Calculated properties

CaMn4Si5O15 (space group P-1)
functional: r2SCAN+U
3d orbital population per Mn atom (occupied states): 5.2
occupied Mn 3d band centre relative to the VBM: -2.33 eV
3p orbital population per Si atom (occupied states): 0.9
occupied Si 3p band centre relative to the VBM: -5.92 eV
2p orbital population per O atom (occupied states): 5.2
occupied O 2p band centre relative to the VBM: -4.24 eV

Tl$_{2}$CuHgCl$_{6}$ (space group C2/m, no. 12)
functional: r2SCAN+U+rVV10
6s orbital population per Tl atom (occupied states): 2.0
occupied Tl 6s band centre relative to the VBM: -2.88 eV
6p orbital population per Tl atom (occupied states): 0.7
3d orbital population per Cu atom (occupied states): 9.4
occupied Cu 3d band centre relative to the VBM: -3.50 eV
5d orbital population per Hg atom (occupied states): 9.9

La$_{2}$Ni$_{2}$In (space group P4/mbm, no. 127)
functional: r²SCAN
5s orbital population per In atom (occupied states): 1.2
mean energy of the filled indium 5s states measured from the Fermi level: -5.58 eV
5p orbital population per In atom (occupied states): 2.1
mean energy of the filled indium 5p states measured from the Fermi level: -1.89 eV

ScFe$_{2}$Ga (space group Pmma, no. 51)
functional: r²SCAN
3d orbital population per Sc atom (occupied states): 1.9
mean energy of the filled scandium 3d states measured from the Fermi level: -1.94 eV
3d orbital population per Fe atom (occupied states): 6.8
mean energy of the filled iron 3d states measured from the Fermi level: -2.47 eV
4s orbital population per Ga atom (occupied states): 1.3
mean energy of the filled gallium 4s states measured from the Fermi level: -6.82 eV

WMnFe$_{4}$ (space group F$\bar{4}$3m, no. 216)
functional: r²SCAN
5d orbital population per W atom (occupied states): 5.1
mean energy of the filled tungsten 5d states measured from the Fermi level: -2.99 eV
3d orbital population per Mn atom (occupied states): 5.6
mean energy of the filled manganese 3d states measured from the Fermi level: -2.62 eV
3d orbital population per Fe atom (occupied states): 6.8
mean energy of the filled iron 3d states measured from the Fermi level: -2.71 eV

NiCr$_{11}$S$_{16}$ (space group P$\bar{1}$, no. 2)
functional: r²SCAN
3d orbital population per Ni atom (occupied states): 8.6
mean energy of the filled nickel 3d states measured from the Fermi level: -2.77 eV
3d orbital population per Cr atom (occupied states): 4.7
mean energy of the filled chromium 3d states measured from the Fermi level: -3.04 eV
3p orbital population per S atom (occupied states): 4.7
mean energy of the filled sulfur 3p states measured from the Fermi level: -4.29 eV

CsRu(PO$_{4}$)$_{2}$ (space group P$\bar{3}$, no. 147)
functional: r²SCAN
5p orbital population per Cs atom (occupied states): 6.0
occupied Cs 5p band centre relative to the VBM: -5.64 eV
4d orbital population per Ru atom (occupied states): 5.6
occupied Ru 4d band centre relative to the VBM: -4.37 eV
3p orbital population per P atom (occupied states): 1.1
occupied P 3p band centre relative to the VBM: -5.33 eV

Ti$_{2}$TaP$_{2}$ (space group P4/mbm, no. 127)
functional: r²SCAN
3d orbital population per Ti atom (occupied states): 3.0
mean energy of the filled titanium 3d states measured from the Fermi level: -2.57 eV
5d orbital population per Ta atom (occupied states): 4.3
mean energy of the filled tantalum 5d states measured from the Fermi level: -2.73 eV
3p orbital population per P atom (occupied states): 3.7
mean energy of the filled phosphorus 3p states measured from the Fermi level: -4.99 eV

PbSnCl$_{4}$ (space group P2$_{1}$/c, no. 14)
functional: r2SCAN+rVV10
3p orbital population per Cl atom (occupied states): 5.5
occupied Cl 3p band centre relative to the VBM: -2.82 eV

BaNi$_{5}$Sn$_{2}$ (space group Immm, no. 71)
functional: r²SCAN
5p orbital population per Ba atom (occupied states): 5.9
mean energy of the filled barium 5p states measured from the Fermi level: -13.01 eV
3d orbital population per Ni atom (occupied states): 9.0
mean energy of the filled nickel 3d states measured from the Fermi level: -1.57 eV
5s orbital population per Sn atom (occupied states): 1.6
mean energy of the filled tin 5s states measured from the Fermi level: -7.69 eV

Sr$_{2}$Rh$_{5}$As$_{4}$ (space group Fmmm, no. 69)
functional: r²SCAN
4d orbital population per Rh atom (occupied states): 8.3
mean energy of the filled rhodium 4d states measured from the Fermi level: -2.88 eV
4s orbital population per As atom (occupied states): 1.6
mean energy of the filled arsenic 4s states measured from the Fermi level: -12.17 eV
4p orbital population per As atom (occupied states): 3.6
mean energy of the filled arsenic 4p states measured from the Fermi level: -4.49 eV

Sc$_{2}$RhSi$_{2}$ (space group P4/mbm, no. 127)
functional: r²SCAN
3d orbital population per Sc atom (occupied states): 1.9
mean energy of the filled scandium 3d states measured from the Fermi level: -2.02 eV
4d orbital population per Rh atom (occupied states): 8.4
mean energy of the filled rhodium 4d states measured from the Fermi level: -2.84 eV
3p orbital population per Si atom (occupied states): 3.1
mean energy of the filled silicon 3p states measured from the Fermi level: -3.27 eV

Zn2V2O7 (space group P-1)
functional: r²SCAN
3d orbital population per Zn atom (occupied states): 9.9
occupied Zn 3d band centre relative to the VBM: -4.35 eV
3d orbital population per V atom (occupied states): 2.9
occupied V 3d band centre relative to the VBM: -3.59 eV
2p orbital population per O atom (occupied states): 4.9
occupied O 2p band centre relative to the VBM: -2.72 eV

Cs$_{2}$PtH$_{4}$F$_{10}$ (space group P2$_{1}$/c, no. 14)
functional: r²SCAN
5p orbital population per Cs atom (occupied states): 6.0
occupied Cs 5p band centre relative to the VBM: -5.10 eV
5d orbital population per Pt atom (occupied states): 7.4
occupied Pt 5d band centre relative to the VBM: -3.00 eV
1s orbital population per H atom (occupied states): 0.3
occupied H 1s band centre relative to the VBM: -6.75 eV

ZnSnO$_{3}$ (space group Pnma, no. 62)
functional: r²SCAN
2p orbital population per O atom (occupied states): 5.1
occupied O 2p band centre relative to the VBM: -2.29 eV

6H-Ba$_{3}$ZnSb$_{2}$O$_{9}$
functional: r²SCAN
5p orbital population per Sb atom (occupied states): 1.1
occupied Sb 5p band centre relative to the VBM: -4.15 eV
2p orbital population per O atom (occupied states): 5.2
occupied O 2p band centre relative to the VBM: -1.80 eV